Calculated properties

Within HSE06@PBE, a two-dimensional crystal of CdI2-type hafnium(IV) selenide (2L) is found to have an electron affinity (EA) of 4.67 eV.
ordered Ta0.5Nb0.5Te4 (space group P422, tetragonal) was studied in r²SCAN (remark: doubtful: the cell and its end members may not have kept one structure), where its excess enthalpy over a mechanical mixture of P4/mcc TaTe4 and P4/mcc NbTe4 equals -0.863 meV/atom.
SnPbGe2Se4 (space group Pm, monoclinic) was studied in GGA-PBEsol, where its electron band mass equals 0.25 m_0.
Within r²SCAN, the (11-20) face of LaYO3 (lanthanum yttriate) (space group P3m1, trigonal) (9.5 Å thick film) is found to have an ionization potential of 4.27 eV.
the TiPtNiAl3 (010) surface (space group Amm2, orthorhombic) (7.8 Å thick film) was studied in WC (remark: doubtful: it includes the strain energy of another functional's geometry), where its γ_surf equals 1.94 J/m2.
Within MACE-MPA-0 (machine-learned potential), Sb substituting for Mg in MgCdSnSiO6 (space group R3) (1 in 4) is found to have an energy of substitution of 4.66 eV.
Cd6Hg2MgZnTe10 (space group Pm) was studied in GGA-PBE, where its atomic volume equals 35.5 Å3/atom.
Within GGA-PBE, the (100) surface of Ga3PSb2 (space group I-4m2) (8.5 Å film) is found to have an ionization potential of 4.54 eV.